* a free-standing (010) film of 2 cation layers cut from non-polar orthorhombic (Pbcn) HfO2, indexed on a 4.9 × 5.7 × 5.2 Å cell, bare: r²SCAN+rVV10 (remark: not checked against measurements) mean bond length of O bound to 2 cations (at the surface) 2.01 Å, mean Bader charge of O bound to 2 cations (at the surface) -1.27 e, mean bond length of O bound to 3 cations (at the surface) 2.11 Å, mean Bader charge of O bound to 3 cations (at the surface) -1.31 e
* isolated slab with 8 metal-atom layers built from bulk ferroelectric Pca21 Hf₀.₅Zr₀.₅O₂ in the (101) orientation, polar axis c, Hf and Zr in alternate planes, in-plane lattice relaxed, with areas as cut, with 1 × (OH⁻ added on the positive face and H⁺ added on the negative face) per 37 Å² cell: r²SCAN+rVV10 (remark: not checked against measurements) mean bond length of O bound to 2 cations (at the polarization's negative face) 1.97 Å, mean Bader charge of O bound to 2 cations (at the polarization's negative face) -1.25 e, mean bond length of O bound to 3 cations (at the polarization's negative face) 2.14 Å, mean Bader charge of O bound to 3 cations (at the polarization's negative face) -1.32 e, mean bond length of OH bound to 2 cations (at the polarization's negative face) 2.21 Å, mean Bader charge of OH bound to 2 cations (at the polarization's negative face) -0.70 e
* unsupported (100) nanosheet comprising 12 cationic layers of m-ZrO₂ (P21/c), zero adsorbate coverage: r²SCAN+rVV10 (remark: not checked against measurements) mean bond length of O bound to 2 cations (at the surface) 1.98 Å, mean Bader charge of O bound to 2 cations (at the surface) -1.21 e, mean bond length of O bound to 4 cations (at the surface) 2.25 Å, mean Bader charge of O bound to 4 cations (at the surface) -1.39 e
* a free-standing (11-20) film of 2 cation layers cut from α (corundum, R-3c) Al2O3, indexed on a 4.8 × 4.8 × 13.0 Å cell, bare: r²SCAN+rVV10 (remark: not checked against measurements; it may have no barrier to the lower form; only metastable) mean bond length of O bound to 2 cations (at the surface) 1.72 Å, mean Bader charge of O bound to 2 cations (at the surface) -1.62 e, mean bond length of O bound to 3 cations (at the surface) 1.84 Å, mean Bader charge of O bound to 3 cations (at the surface) -1.65 e, mean bond length of O bound to 4 cations (at the surface) 1.94 Å, mean Bader charge of O bound to 4 cations (at the surface) -1.69 e
* a free-standing (001) film of 10 cation layers cut from α-PbO2-type (Pbcn) TiO2, indexed on a 4.5 × 5.5 × 4.9 Å cell, bare: r²SCAN+rVV10 (remark: not checked against measurements) mean bond length of O bound to 2 cations (at the surface) 1.84 Å, mean Bader charge of O bound to 2 cations (at the surface) -1.09 e, mean bond length of O bound to 3 cations (at the surface) 2.02 Å, mean Bader charge of O bound to 3 cations (at the surface) -1.22 e